When carbon replacing silicon paired with interstitial hydrogen (C_{Si}–Hᵢ) in alpha-quartz O₂Si (charge +1, atom: C with 3 O at 1.28 to 1.29 Å, part of the defect) is calculated with HSE06 ΔSCF on r2SCAN geometries (remark: such values missed their lab check), the C 1s core-level shift with respect to C_Si in the 0 charge state is 1.38 eV.